Computed values

HSE predicts that a Pd substitutional on Cd (Pd_Cd) in Cd1 Te1 has a shortest Pd–Te separation, defect charge +1 of 2.66 angstrom, a displacement of Pd from the lattice site in charge state +1 of 0.07 angstrom, a shortest Pd–Te separation, defect charge -1 of 2.67 angstrom and a displacement of Pd from the lattice site in charge state -1 of 0.01 angstrom.
HSE06 ΔSCF on r²SCAN+rVV10 geometries predicts that a C atom (in CHO2; bonded to H and 2 O) of reacted HCOOH (split into CHO2 (on La) and H (on O)) on hydroxyl-covered hexagonal La2O3(0001) bearing 10.0 OH groups per square nanometer (coverage 0.83 per nm²) (remark: not checked against measurements; one of several forms of this termination; the surface is metastable, as it has a lower form; other products may be lower; a little less sure, as it converged slowly) has a ΔEb(C 1s) relative to the C site with bonds to H and 2 O in an isolated HCOOH molecule of -3.75 eV.
r²SCAN+rVV10 on r²SCAN geometries gives borosilicate glass with 4 B per 15 Si and one extra Ca atom (Fermi level at mid-gap) (remark: not checked against measurements; the glass is a bond-switching model) an energetically favored charge state of 2 e.
binary-encounter-Bethe (BEB) theory on G0W0 levels//ωB97X-D3(BJ) gives gaseous GeCl3(O2CH) (name: trichloro(formato)germane) (remark: not checked against measurements) a total electron-impact ionization cross section at 100 eV of 16.8 Å², a total electron-impact ionization cross section at 200 eV of 13.5 Å², a total electron-impact ionization cross section at 500 eV of 7.93 Å² and a total electron-impact ionization cross section at 1000 eV of 4.81 Å².
LAK on r²SCAN geometries gives an O atom (bonded to 2 In and 1 Zn; to 1 In and 2 Zn without the defect; 3.00 Å from the defect) at interstitial H (charge -1; as H on metal; nearest metals Zn at 1.6 Å, Zn at 1.7 Å, In at 2.9 Å, In at 3.3 Å and Zn at 3.6 Å) in a-In-Zn-O (cation ratio In:Zn = 2:1) (remark: such values missed their lab check; a learned potential made the glass; usually not the lowest form at this charge; includes a lasting rearrangement of the glass) a C_Q(¹⁷O) of 5.78 MHz.
optB88-vdW//rev-vdW-DF2 gives the reaction Hf(NH3)Cp2* → Hf(NH2)Cp2* + H* on Hf/N-terminated HfN(100) (remark: this method puts whole depositions too far uphill) an energy of reaction with all species adsorbed separately of -1.42 eV.
rev-vdW-DF2 gives the reaction Al(N(CH3)2)3* → Al(N(CH3)2)2* + N(CH3)2* on Al/Ni-terminated NiAl(110) precovered with 2.4 Me-amd per nm² (1.64 nm² cell, Me-amd: N,N'-dimethylacetamidinate) (remark: the saddle has no imaginary mode on a rigid slab) a breaking Al-N bond distance at the TS of 3.36 angstrom, a Bader charge on the adsorbate in the transition state (net) of -0.45 e and a zero-point energy contribution to the forward activation barrier of -0.03 eV.
rev-vdW-DF2 predicts that an ordered monolayer of the thiol C8H18S (R-SH → RS* + ½ H2, R = octyl) on bare Pd(111) (4.36 molecules per nm², 2 per cell) (remark: this kind of calculation missed its lab check; r2SCAN+rVV10's magnetism here may be an artefact; such tilts were far too large) has an average tail tilt angle from the surface normal of 39 degrees.